gas-phase reaction Ti(nBu)(NMe2)3 → TiH(NMe2)3 + C4H8, C4H8: 1-butene by ωB97M-V → size of the imaginary frequency along the reaction coordinate at the transition state 162 cm^-1, RTS(C-H) for bond breaking 1.974 Å, RTS(Ti-C) for bond breaking 2.460 Å, TS Ti-H bond distance (bond being made) 1.721 Å
gas-phase reaction TiH(NMe2)3 → Ti(NMe2)2 + HNMe2 by PBE0-D3(BJ) → size of the imaginary frequency along the reaction coordinate at the transition state 966 cm^-1, RTS(Ti-H) for bond breaking 1.871 Å, RTS(Ti-N) for bond breaking 1.987 Å, TS N-H bond distance (bond being made) 1.241 Å
gas-phase reaction GeH3(OiPr) → GeH2 + iPrOH by PBE0-D3(BJ) → size of the imaginary frequency along the reaction coordinate at the transition state 1486 cm^-1, RTS(Ge-H) for bond breaking 1.612 Å, RTS(Ge-O) for bond breaking 1.994 Å, TS O-H bond distance (bond being made) 1.382 Å
gas-phase reaction AlH2(OEt) → AlH + EtOH by PBE0-D3(BJ) → size of the imaginary frequency along the reaction coordinate at the transition state 1510 cm^-1, RTS(Al-H) for bond breaking 1.725 Å, RTS(Al-O) for bond breaking 1.834 Å, TS O-H bond distance (bond being made) 1.302 Å
the gas-phase reaction Mn(EtCp)2 + NH3 → Mn(EtCp)(NH2) + EtCpH by PBE0-D3(BJ) (remark: a ground state's spin is unsure) → size of the imaginary frequency along the reaction coordinate at the transition state 980 cm^-1, RTS(N-H) for bond breaking 1.459 Å, RTS(Mn-C) for bond breaking 2.974 Å, TS C-H bond distance (bond being made) 1.262 Å, TS Mn-N bond distance (bond being made) 1.955 Å
gas-phase reaction TeH(NEtMe) → TeH(NHMe) + C2H4 by PBE0-D3(BJ) → size of the imaginary frequency along the reaction coordinate at the transition state 1355 cm^-1, RTS(C-H) for bond breaking 1.650 Å, RTS(N-C) for bond breaking 1.542 Å, TS N-H bond distance (bond being made) 1.169 Å
gas-phase reaction AsH2(iBu) → AsH3 + Me2C=CH2 by PBE0-D3(BJ) → size of the imaginary frequency along the reaction coordinate at the transition state 1038 cm^-1, RTS(C-H) for bond breaking 1.341 Å, RTS(As-C) for bond breaking 2.650 Å, TS As-H bond distance (bond being made) 1.788 Å
gas-phase reaction Co(Me-amd)2 → Co(Me-amd)(CH3) + CH3NCNCH3, Me-amd: N,N'-dimethylacetamidinate by PBE0-D3(BJ) (remark: a ground state's spin is unsure; a bond opens before this saddle, over an unknown barrier) → size of the transition state's single imaginary frequency 390 cm^-1, r‡(C–C), breaking bond 2.251 Å, r(Co···N) of the scissile bond in the transition structure 3.612 Å, Co···C distance in the TS geometry (bond making) 2.123 Å